Calculated properties

Task: estimate the rev-vdW-DF2 result for GaB3N2P2 (P-6m2).
Answer: harmonic average of the effective mass of holes over crystal directions 0.207 m₀

Q: What does DFT-PBE give for Sc₂GeSiO₇ (Cm) (remark: doubtful)?
A: The harmonic average of the effective mass of holes over crystal directions is 3.063 m₀.

Task: estimate the DFT-r2SCAN result for NaNbSe₂ (P6₃/mmc) (-2.4% equibiaxial strain in (0001)).
Answer: harmonic average of the effective mass of holes over crystal directions 0.618 m₀

Q: What does DFT-PBE give for ordered Na₀.₂₅Li₁.₇₅O (Cm) ((010) biaxial strain, ε∥ = +1%, ε⊥ = 0) (remark: doubtful)?
A: The harmonic average of the effective mass of holes over crystal directions is 2.422 m₀.

Task: estimate the rev-vdW-DF2 result for WMo3Te8 (Pmm2) (-0.8% biaxial strain in the (010) plane) (remark: doubtful).
Answer: harmonic average of the effective mass of holes over crystal directions 0.659 m₀

Q: What does DFT-PBEsol give for Cu₂InAlO₄ (P6̄m2) (pressurized to 6 GPa) (remark: doubtful: the differences between the cells may be largely numerical noise or rounding)?
A: The harmonic average of the effective mass of holes over crystal directions is 1.327 m₀.

Task: estimate the DFT (LDA) result for antifluorite Mg2Ge (Fm-3m) (at 1 GPa) (remark: doubtful: the gap is so narrow that the bands may be inverted).
Answer: harmonic average of the effective mass of holes over crystal directions 0.171 m₀
When Mg2Ge (CaF2 type, Fm-3m) at ambient pressure is measured, the hole mass is 0.31 m_e (two degenerate upper valence bands, single value).

Task: estimate the DFT-PBEsol result for ordered W₀.₂₅Mo₀.₇₅O₃ (Pm) (uniaxial [100] strain of +1.2%).
Answer: harmonic average of the effective mass of holes over crystal directions 1.751 m₀

Q: What does optB88-vdW give for Si₂GeO₆ (C2) (uniaxial [010] strain of +1%) (remark: doubtful)?
A: The harmonic average of the effective mass of holes over crystal directions is 3.640 m₀.

Q: What does DFT (LDA) give for SnPtS₄ (C2/m) (remark: doubtful)?
A: The harmonic average of the effective mass of holes over crystal directions is 0.558 m₀.

Task: estimate the DFT-PBEsol result for a 2D sheet of germanium selenide (uniaxial Δa/a0 = +0.75%, with a the shortest lattice vector).
Answer: harmonic average of the effective mass of holes over crystal directions 0.113 m₀, E(ε) − E(0) 0.243 meV per atom and uniaxial membrane stress (negative in compression) 0.328 N/m

Q: What does DFT-PBEsol give for RbK5Br6 (C2/m)?
A: The harmonic average of the effective mass of holes over crystal directions is 1.269 m₀, the isotropic shear modulus μ (Hill approximation) is 8.00 GPa and the VRH Young's modulus is 20.47 GPa.

Q: What does DFT-PBE give for ordered Mg₀.₂₅Zn₀.₇₅O (Cm) (+3% equibiaxial strain in (001))?
A: The harmonic average of the effective mass of holes over crystal directions is 0.601 m₀, the E(ε) − E(0) is 11.25 meV per atom and the half-trace of the in-plane stress tensor (compression negative) is 4.931 GPa.

Q: What does PBEsol+U give for SrBaTi₂O₆ (Amm2) (remark: doubtful)?
A: The harmonic average of the effective mass of holes over crystal directions is 1.276 m₀.

Q: What does vdW-DF-cx give for Li₂ZrWO₆ (R3)?
A: The harmonic average of the effective mass of holes over crystal directions is 2.224 m₀.

Task: estimate the DFT-PBE result for ScGa₂AlO₆ (Cm) (remark: doubtful).
Answer: harmonic average of the effective mass of holes over crystal directions 2.624 m₀

Q: What does DFT-PBEsol give for monoclinic indium germanate (under uniaxial strain of +2.4% in the [001] direction, other dimensions fixed)?
A: The harmonic average of the effective mass of holes over crystal directions is 1.250 m₀, the E(ε) − E(0) is 4.710 meV per atom and the uniaxial stress (+ tensile, − compressive) is 4.801 GPa.

Task: estimate the GLLB-SC result for SnSSe (Cc) (under uniaxial strain of +1.6% in the [010] direction, other dimensions fixed) (remark: doubtful).
Answer: harmonic average of the effective mass of holes over crystal directions 0.708 m₀

Q: What does DFT-PBE give for Ge₂N₂O (Cmc2₁) (-0.5% equibiaxial strain in (001))?
A: The harmonic average of the effective mass of holes over crystal directions is 1.504 m₀, the E(ε) − E(0) is 0.416 meV per atom and the half-trace of the in-plane stress tensor (compression negative) is -0.926 GPa.

Q: What does DFT-PBE give for Ba₂SbNbO₆ (Amm2)?
A: The harmonic average of the effective mass of holes over crystal directions is 0.460 m₀.

Task: estimate the LAK result for scheelite hafnium germanate (pressurized to 5 GPa) (remark: doubtful).
Answer: harmonic average of the effective mass of holes over crystal directions 1.493 m₀

Q: What does DFT-PBEsol give for titanium orthosilicate (I4₁md) (with the lattice vectors of GeSiO₄)?
A: The harmonic average of the effective mass of holes over crystal directions is 1.537 m₀.

Task: estimate the DFT-PBEsol result for CaSrHf₂O₆ (Pmm2) (remark: doubtful).
Answer: harmonic average of the effective mass of holes over crystal directions 1.716 m₀

Task: estimate the DFT-PBE result for La2YLuO6 (Pm) (remark: doubtful).
Answer: harmonic average of the effective mass of holes over crystal directions 3.158 m₀

Q: What does PBEsol+D3(BJ) give for ordered InSe₀.₅S₀.₅ (P3̄m1) (-0.5% equibiaxial strain in (0001))?
A: The harmonic average of the effective mass of holes over crystal directions is 0.189 m₀, the E(ε) − E(0) is 0.355 meV per atom and the half-trace of the in-plane stress tensor (compression negative) is -0.448 GPa.

Task: estimate the DFT-r2SCAN result for Ge₂As₂Te₅ (P3̄m1) (remark: doubtful: the gap is so narrow that the bands may be inverted).
Answer: harmonic average of the effective mass of holes over crystal directions 0.052 m₀

Q: What does DFT-PBEsol give for ordered Cd₀.₅Zn₀.₅Se (P3m1) ([11̄00], [0001] shear strain component = +3%) (remark: doubtful: the differences between the cells may be largely numerical noise or rounding)?
A: The harmonic average of the effective mass of holes over crystal directions is 0.193 m₀.

Task: estimate the DFT-PBEsol result for Zr3Se2S4 (P-1).
Answer: harmonic average of the effective mass of holes over crystal directions 0.681 m₀

Q: What does PBE+D3 give for diphosphorus triselenide (P2₁/c) (remark: doubtful)?
A: The harmonic average of the effective mass of holes over crystal directions is 1.774 m₀.

Task: estimate the DFT (LDA) result for WMoS₂Se₂ (P6̄m2).
Answer: harmonic average of the effective mass of holes over crystal directions 0.761 m₀

Task: estimate the DFT-PBEsol result for K3LiZn2S4 (Imm2) (at 5 GPa) (remark: doubtful).
Answer: harmonic average of the effective mass of holes over crystal directions 0.964 m₀

Task: estimate the PBE+D3(BJ) result for BiSbSTe₂ (R3m) (+2% equibiaxial strain in (0001)).
Answer: harmonic average of the effective mass of holes over crystal directions 0.138 m₀, E(ε) − E(0) 5.272 meV per atom and half-trace of the in-plane stress tensor (compression negative) 1.409 GPa